Simulation summary

SnHgZn2S4 (space group I-42m) (-3% biaxial strain in the (001) plane, other dimensions held) was studied in PBEsol, where its hole effective mass (harmonic mean over directions) equals 1.289 m_e, its E_strained − E_unstrained equals 17.60 meV atom⁻¹ and its direction-averaged in-plane stress σip (positive for tension) equals -4.078 GPa.